First-principles data

[DD-r2SCAN] m-zirconia, Nb–N complex (Nb_Zr–N_O), ground-state structure at each charge state q (remark: the pair may not be bound; the supercell may bias an open shell's anisotropy; not checked against measurements): strain derivative of the defect formation energy, dE_f/dε, for biaxial tension in the (001) plane, q = -2, EF at the VBM = -119 meV/%, ∂E_form/∂ε for [100] uniaxial loading with free lateral relaxation, tensile strain positive, charge -2, Fermi energy at the VBM = -121 meV/%
[HSE06] theta-alumina, Mg–Mg complex (Mg_Al–Mg_Al), ground-state structure at each charge state q (remark: the supercell may bias an open shell's anisotropy; not checked against measurements): strain derivative of the defect formation energy, dE_f/dε, for biaxial tension in the (001) plane, q = +1, EF at the VBM = -366 meV/%, ∂E_form/∂ε for [100] uniaxial loading with free lateral relaxation, tensile strain positive, charge +1, Fermi energy at the VBM = -143 meV/%
[r2SCAN] disilicon dinitride oxide [Cmc21, No. 36], C–C complex (C_N–C_N), ground-state structure at each charge state q (remark: the supercell may bias an open shell's anisotropy; not checked against measurements): strain derivative of the defect formation energy, dE_f/dε, for biaxial tension in the (001) plane, q = -1, EF at the VBM = -139 meV/%, ∂E_form/∂ε for [100] uniaxial loading with free lateral relaxation, tensile strain positive, charge -1, Fermi energy at the VBM = -56 meV/%
[DD-r2SCAN] ordered Hf0.5Zr0.5O2 [Pc, No. 7], F–Al complex (F_O–Al_Zr), ordered alloy, ground-state structure in each charge state (remark: the supercell may bias an open shell's anisotropy; not checked against measurements): strain derivative of the defect formation energy, dE_f/dε, for biaxial tension in the (001) plane, q = -1, EF at the VBM = 25 meV/%, ∂E_form/∂ε for [100] uniaxial loading with free lateral relaxation, tensile strain positive, charge -1, Fermi energy at the VBM = 15 meV/%
[r2SCAN] monoclinic hafnium oxide, Ta–Mg complex (Ta_Hf–Mg_Hf), ground-state structure at each charge state q (remark: the pair may not be bound; the supercell may bias an open shell's anisotropy; not checked against measurements): strain derivative of the defect formation energy, dE_f/dε, for biaxial tension in the (001) plane, q = -3, EF at the VBM = -77 meV/%, ∂E_form/∂ε for [100] uniaxial loading with free lateral relaxation, tensile strain positive, charge -3, Fermi energy at the VBM = -147 meV/%
[r2SCAN] alpha-quartz SiO2 [P3221], Al on Si's site next to N on O's site, in its lowest form at each charge (remark: the pair may not be bound; the supercell may bias an open shell's anisotropy; not checked against measurements): strain derivative of the defect formation energy, dE_f/dε, for biaxial tension in the (001) plane, q = -1, EF at the VBM = -61 meV/%, strain derivative of the defect formation energy for uniaxial stress along [100] (tensile strain positive), charge state -1, EF at the VBM, minimum over defect orientations = -44 meV/%, maximum strain derivative of the defect formation energy over orientations, uniaxial tension along [100], charge state -1, Fermi level at the VBM = -8 meV/%
[HSEsol] β-gallium oxide [C2/m, No. 12], Li–Ca complex (Li_i–Ca_Ga), ground-state structure at each charge state q (remark: the supercell may bias an open shell's anisotropy; not checked against measurements): strain derivative of the defect formation energy, dE_f/dε, for biaxial tension in the (001) plane, q = +1, EF at the VBM = -369 meV/%, ∂E_form/∂ε for [100] uniaxial loading with free lateral relaxation, tensile strain positive, charge +1, Fermi energy at the VBM = -143 meV/%
[DD-r2SCAN] tetragonal rutile tin dioxide, Al–Al complex (Al_Sn–Al_Sn), ground-state structure at each charge state q (remark: the supercell may bias an open shell's anisotropy; not checked against measurements): strain derivative of the defect formation energy, dE_f/dε, for biaxial tension in the (001) plane, q = -1, EF at the VBM = 156 meV/%, ∂E_form/∂ε for [100] uniaxial loading with free lateral relaxation, tensile strain positive, charge -1, Fermi energy at the VBM = 31 meV/%